Simulation summary

LiV2O5 (Pmn21) by r2SCAN+U -> enthalpy of formation -2.41 eV atom⁻¹
In4SbSe3 (I4/mmm) by r2SCAN+rVV10 -> proportion of the equilibrium crystal habit covered by {001} faces 13.6 %
CaCuAs2O7 (P21/c) by r²SCAN -> magnetic moment 0.00 μB per atom
CaScAs (I4/mmm) by r²SCAN -> computed band gap E_g 0.00 eV